According to ωB97M-V/SMD//B3LYP-D4, HF-induced splitting of GeH2(SiH3)-OH (SiGe model cluster) at its Ge–O bond under aqueous conditions (plus 3 explicit H2O, etchant conc. 1 M, proceeding associatively) (remark: this method missed its lab check; no saddle was found, so a constrained structure stands in for it) has an electronic energy ΔE of the second TS (rupture of the Ge–O bond) measured from the separated reactants of -36.1 kJ mol⁻¹.
According to rev-vdW-DF2, the band of the antisymmetric N-H stretch of weakly hydrogen-bonded NH2 bonded to Si (2 modes per cell) at the reacting site before the step N-H* + SiMe2(NMe2)2 → N-SiMe(NMe2)2* + CH4 on β-Si3N4(0001) surface terminated with 6.0 NH2 and 6.0 NH per nm² (cell covering 1.5 square nanometres) (remark: such values missed their lab check in r2SCAN+rVV10) has an intensity-weighted band center in the harmonic approximation of 3491 cm-1.
According to scalar-relativistic r2SCAN, an isolated pair of neutral C and Au atoms (lowest electronic state found, head-on collision, by centre-of-mass energy) (remark: not checked against measurements) has a r_min(E = 1000 eV) of 0.4525 angstrom and a r_min(E = 3000 eV) of 0.3008 angstrom.
According to RPBE//rev-vdW-DF2, the dissociation of adsorbed SiH4 into adsorbed SiH3 and H on O-covered, Si-terminated tetragonal MoSi2(112) (12.1 O nm⁻²) (1.24 nm² of surface per periodic cell) (remark: the surface itself rearranges; the layer has a lower arrangement that the search missed; the barrier may be too high, as the path starts above the reactants' lowest state; the layer rearranges into a higher form than its reference, and a lower one may exist; may include a further rebuilding of the surface) has an energy barrier for the surface reaction from the adsorbed initial state of 1.11 eV and a transition-state energy relative to the separately adsorbed products of 1.02 eV.
According to r2SCAN meta-GGA, a Zn atom (bonded to 4 O; 3.32 Å from the defect) at an O vacancy holding one H (charge -1; as H on metal; the missing O was bonded to 1 In, 1 Ga and 1 Zn; nearest metals Ga at 1.4 Å, In at 1.7 Å, Zn at 2.2 Å, Zn at 3.3 Å and In at 3.5 Å) in amorphous InGaZnO4 (remark: not checked against measurements; a learned potential made the glass; metals trap two of the electrons, and in HSE06 such forms are almost never as stable as charge +1; without the cell's charged background, about 0.2 eV higher per unit of positive charge; with the core hole its sign may differ) has a Zn 1s BE shift (initial state only) vs. mean Zn BE of the defect-free film of -0.38 eV and a Zn 1s binding energy shift without final-state effects, relative to the same atom in the absence of the defect of 0.15 eV.
At the GGA-PBEsol level, 12.5% Si-substituted polar orthorhombic ZrO2 (Pca21) with layer-by-layer dopant filling of adjacent cation planes normal to a (cell and ions relaxed to zero stress, Zr28Si4O64 cell, single-domain state, 1 along the long axis, 3 along P measured from the fluorite phase) (remark: not checked against measurements; functionals disagree widely) shows a piezoelectric tensor element e33 of -1.45 C/m².
According to r2SCAN+rVV10, a loss peak (mostly the Ge-H stretch of GeH2 bonded to two Si; the lower in wavenumber of 2 such) in the infrared difference spectrum (after less before, reacting groups only, field normal to the surface, 20 cm-1 line width) of the step Cl* + H* → HCl(g) (with both atoms from the first of two neighbouring top atoms that aren't dimerised (SiH-Cl and GeH-H); each site atom also has an outer H) on otherwise H-covered Si(001)-2×1 (2.4 nm² cell) (remark: the product may have lower forms) has a harmonic frequency of 2085 cm-1.
At the RPBE//r2SCAN+rVV10 level, hydroxylated wurtzite ZnO(0001) with 5.6 nm⁻² bridging OH, dosed to an adsorbed HF coverage of 3.7 nm⁻² (simulation cell with a 1.08 nm² cross-section parallel to the surface) (remark: a rebuilt layer, which a real surface needn't reach; the polar slab has an unscreened field) shows a change in vacuum level on surface modification, aligned to the potential in the slab interior of 2.25 eV.
At the r2SCAN+rVV10 level, cation-codoped polar orthorhombic HfO2 containing Gd (3.12% of cation sites) and Nb (3.12% of cation sites) (zero external stress, one Hf30GdNbO64 SQS supercell, one domain, index 1 for the long axis and 3 for the polar axis, pointing along P relative to fluorite) (remark: not checked against measurements) shows an elastic constant C11 of 396 GPa, an elastic constant C22 of 411 GPa, an elastic constant C33 of 396 GPa, an elastic constant C23 of 133 GPa, an elastic constant C13 of 116 GPa and an elastic constant C12 of 154 GPa.
At the scalar-relativistic r2SCAN level, a single gas-phase pair of neutral B and Co atoms (spin-polarized (unrestricted), lowest state found) shows a net unpaired electron count at an internuclear distance of 0.9 Å of 0.00, a net unpaired electron count at an internuclear distance of 1 Å of 0.00, a net unpaired electron count at an internuclear distance of 1.1 Å of 0.00, a net unpaired electron count at an internuclear distance of 1.2 Å of 0.00, a net unpaired electron count at an internuclear distance of 1.3 Å of 2 and a net unpaired electron count at an internuclear distance of 1.4 Å of 2.
At the r2SCAN+rVV10 level, a trivalent carbon defect bonded to three silicon atoms near the interface of SiO2 on the polar faces of 4H-SiC (0.8 Å into the 4H-SiC from interface 2, the C face, (000-1), of 4H-SiC against SiO2, total charge 0, reaction: C• + H2 → C-H + H) (remark: one path at one site in one model; the same calculation in HSE06 missed its lab check) shows an energy barrier from the initial state to the transition state of 0.05 eV.
According to ωB97M-V//ωB97X-D3(BJ), the gas-phase dissociation EtSH⁻ (in loosely held pieces) → CH3CHSH⁻ + H (parent molecule: ethanethiol) (remark: not checked against measurements; the ion is at best metastable) has an energy change on dissociation at 0 K of 2.77 eV.
According to rev-vdW-DF2, the reaction Ru(MeCp)2* → Ru(cyclo[C(CH2)CHCHCHCH])(MeCp)* + H* on Ru(0001) has a r(C···H) of the scissile bond in the transition structure of 1.44 angstrom, an absolute value of the transition-state imaginary frequency, frozen slab of 850 cm-1, a q_Bader(ads) at the TS of -0.04 e and an E_ZPE(TS) − E_ZPE(IS) of -0.14 eV.
At the LAK + Boltzmann transport with a constant relaxation time level, SrNi2As2 (I4/mmm) (r2SCAN structure) (remark: the same calculation in r2SCAN missed its lab check on Hall coefficients for a constant mean free path; so anisotropic that a polycrystal's value can lie far from the mean) shows an ordinary Hall effect (OHE) coefficient in a weak a-axis magnetic field at 295 K (negative for electrons) of 1.21 ×10⁻¹⁰ m³/C, an ordinary Hall coefficient R0 in the low-field limit (T = 295 K, H ∥ c, negative for electrons) of -1.31 ×10⁻¹⁰ m³/C and a direction-averaged ordinary low-field Hall coefficient RH at 295 K (negative for electrons) of 0.372 ×10⁻¹⁰ m³/C.
According to HSE06-D3(BJ)//r2SCAN+rVV10, the reaction Zn* + 2 F* + 2 Hacac(g) → Zn(acac)2(g) + 2 HF(g) at the added Zn atom (originally bonded to 5 F) on ZnF2 (110) with one ZnF2 unit added (simulation cell with a 1.65 nm² cross-section parallel to the surface) (remark: r2SCAN+rVV10 missed its lab check on which materials etch) has an overall reaction energy, normalised to the number of atoms removed of 1.06 eV.
According to scalar-relativistic r2SCAN, a single gas-phase pair of neutral K and Ag atoms (most stable electronic state found, E = 0 for the dissociated atoms) (remark: not checked against measurements) has a potential energy of interaction with the atoms 0.25 Å apart of 9337.4 eV, a potential energy of interaction with the atoms 0.3 Å apart of 6235.0 eV, a potential energy of interaction with the atoms 0.35 Å apart of 4232.8 eV, a potential energy of interaction with the atoms 0.4 Å apart of 2957.8 eV, a potential energy of interaction with the atoms 0.45 Å apart of 2137.4 eV and a potential energy of interaction with the atoms 0.5 Å apart of 1585.2 eV.
At the r2SCAN meta-GGA level, a complex of Sn substituting for Ga and a missing Ga atom in GaAs (gallium monoarsenide) (in the most stable geometry along its diffusion pathway) (remark: a rival form or path lies close; this method missed its lab check) shows a relaxation volume ΔV_rel of the -2 charge state, Fermi energy at the valence band edge of -4.8 Å^3 and a relaxation volume ΔV_rel of the -2 charge state, Fermi energy at the conduction band edge of -40.3 Å^3.
At the r2SCAN meta-GGA level, an O atom (bonded to 3 In; 3.46 Å from the defect) at an O vacancy (charge 0; the missing O was bonded to 4 In; nearest metals In at 1.9 Å, In at 2.1 Å, In at 2.3 Å, In at 2.3 Å and In at 3.4 Å) in amorphous mixed oxide of indium, gallium and zinc in the atomic proportions 10:1:1 (remark: not checked against measurements; a learned potential made the glass; with the core hole its sign may differ) shows an O 1s BE shift (initial state only) vs. mean O BE of the defect-free film of -0.28 eV and an O 1s binding energy shift without final-state effects, relative to the same atom in the absence of the defect of -0.14 eV.
According to CCSD(T)//ωB97X-D3(BJ), the gas-phase formation of GeH3CH3 and AlH(CH3)2 from GeH4 and Al(CH3)3 via ligand exchange (remark: not checked against measurements; its basis overbinds saddles with such heavy atoms, so the barrier is probably too low) has a 298 K activation enthalpy for the singlet channel measured from the separated-reactant asymptote of 114.3 kJ mol⁻¹.
At the r2SCAN meta-GGA level, B20 CoSi(110)-Si surface, clean and flat (cut with its top layer 0.58 Å above the next (Co/Si) layer, primitive surface cell) (remark: not checked against measurements; leaves out conduction by topological surface states) shows an electron band-switching probability on reflection of 0.44.
According to transition-state theory on r2SCAN+rVV10 (no better than guessing on published processes), the initial uptake of HfCl4 after the inhibitor butyl(dimethylamino)dimethylsilane (100 Pa; a layer with a one-molecule gap in each cell wherever it stays) on pair of bare Cu(111) and, as its reference, amorphous SiO2 with 4.1 OH/nm² (precursor supplied at 10 Pa) (remark: this method missed its lab check on sticking probabilities; first steps on ideal surfaces, not a film's selectivity; one patch of a glass that a learned potential made; the limits are for a further step that takes 1 s or no time; the slab has a lower form; this approach missed its lab check on selectivity; uptake on Cu(111) is rough; uptake on SiO2 may be too high) has a minimum log10 ratio of the uptake rate on Cu(111) to that on SiO2 at 250 °C of -1.5, a minimum log10 ratio of the uptake rate on Cu(111) to that on SiO2 at 350 °C of -5.5, a maximum log10 ratio of uptake rates, Cu(111) over SiO2, at 250 °C (upper bound) of 1.2 and a maximum log10 ratio of uptake rates, Cu(111) over SiO2, at 350 °C (upper bound) of 1.7.
According to PBE0-D3(BJ)//ωB97X-D3(BJ), gaseous GeMe3(tBu) (name: (tert-butyl)trimethylgermane) (remark: not checked against measurements) has a vertical IE of 8.77 eV and an adiabatic IP of 7.81 eV.
At the r2SCAN-D4//ωB97X-D3(BJ) level, gaseous Si(CF3)Cl (name: chloro(trifluoromethyl)silicon) (remark: not checked against measurements) shows a vertical IE of 9.63 eV, an adiabatic IP of 9.19 eV, a VEA of 1.69 eV and an anion vertical electron detachment energy (VEDE) of 2.11 eV.
According to HSE06 (partly with r2SCAN force constants) + T-matrix and Boltzmann transport, S substituting for O in bixbyite diindium trioxide (No. 206) (charge state q = 0) (remark: the same calculation in r2SCAN missed its lab check) has a κph (T = 300 K, n_def = 1 × 10¹⁷ cm⁻³) of 12.8 W/m-K, a κph (T = 300 K, n_def = 1 × 10¹⁸ cm⁻³) of 12.7 W/m-K, a lattice thermal conductivity κl (300 K, 1e19 defects/cm³) of 12.6 W/m-K, a lattice contribution to the thermal conductivity at room temperature with 1 × 10²⁰ defects per cm³ of 11.6 W/m-K and a phonon thermal conductivity at room temperature and a defect density of 1 × 10²¹ cm⁻³ of 8.12 W/m-K.
According to PBE0-D3(BJ), the gas-phase reaction AlBr → Al + Br (remark: not checked against measurements) has a reaction enthalpy for bond cleavage at 298 K of 432.0 kJ mol⁻¹ and a molar reaction entropy Δ_rS_m at 298 K and 1 bar of 100 J/(mol K).
At the r2SCAN meta-GGA level, an ordered alloy with Y on 1 of 4 Al sites in AlN (P63mc) (wurtzite structure, neutral Al3YN4 cell of symmetry P3m1, Y fills whole (0001) planes, in tension along [0001], other stresses relaxed) shows a transverse strain along [2-1-10] at 1% tensile strain of -0.3 %, a transverse strain along [2-1-10] at 2.5% tensile strain of -0.6 %, a transverse strain along [2-1-10] at 5% tensile strain of -1.1 %, a transverse strain along [2-1-10] at 7.5% tensile strain of -1.4 %, a transverse strain along [2-1-10] at 10% tensile strain of -1.7 % and a transverse strain along [2-1-10] at 12.5% tensile strain of -1.9 %.
According to r2SCAN meta-GGA, a Zn atom (neighbours O at 1.92, 1.96, 2.03 and 2.49 Å; nearest metal Ga at 2.82 Å; 1.78 Å from the defect) at an O vacancy (charge +1; the missing O was bonded to 1 In, 1 Ga and 2 Zn; nearest metals Ga at 1.6 Å, Zn at 1.8 Å, In at 2.6 Å, Zn at 2.8 Å and Ga at 3.4 Å) in amorphous mixed oxide of indium, gallium and zinc in the atomic proportions 1:3:2 (remark: not checked against measurements; a learned potential made the glass; the isotropic part lacks core polarization; this form is never the stable one in HSE06) has an A_iso(⁶⁷Zn) of 81.3 MHz, a principal value of A(⁶⁷Zn) with the smallest magnitude of 75.5 MHz, a ⁶⁷Zn HFC tensor principal value of intermediate magnitude of 77.2 MHz and a zinc-67 principal hyperfine parameter A of largest magnitude of 91.1 MHz.
According to rev-vdW-DF2, the reaction NH3* + O* → NH2* + OH* on Si-terminated C54-TiSi2(111) (remark: not checked against measurements) has a ΔE of reaction with adsorbates at infinite separation of 0.18 eV.
According to RPBE, the (33-62) twin boundary of MoP in its WC-type structure (remark: not checked against measurements) has an EGB of 1.628 J m⁻².
At the HSE06 hybrid DFT level, Pd on Pt's site in free-standing monolayer 1T-PtS2 (remark: a hybrid suits the metal reservoir poorly; not checked against measurements) shows a formation energy when neutral (from fcc Pd and fcc Pt) of 0.80 eV.
According to DD-PBE0, interstitial O in amorphous In-Ga-O with an In/Ga atomic ratio of 3/1 (εF at the CBM, chemical potential from ½O2, site with a peroxo group for q = 0, binding Ga (1.96 Å) and In (2.20 Å) through one O, Ga (1.88 Å) and In (2.56 Å) through the other) (remark: a learned potential made the glass; not checked against measurements, and a related check on crystals missed; one site in one model) has an E_form, charge state 0 of 0.89 eV and an E_form, charge state -2 of -1.09 eV.
At the HISS level, an undercoordinated Si site (one dangling bond, back bonds to Ge, O and Si) with additional chlorine near the interface of HfO2/SiO2 on (001)-oriented Si0.5Ge0.5 pseudomorphically strained to Si (0.6 Å from interface 1 into the Si0.5Ge0.5, whose upper (001) face abuts SiO2) (remark: one site in one model; the site was built around H, so may be tight; a lower structure may be missing; not checked against measurements) shows a passivation energy ΔE_pass w.r.t. molecular Cl2 at EF − E_VBM = Eg/2 in Si0.5Ge0.5 (< 0 if exothermic) of -2.66 eV and a passivation reaction energy (negative if exothermic) from HCl, releasing 1/2 H2 (Fermi level at mid-gap of Si0.5Ge0.5) of -1.64 eV.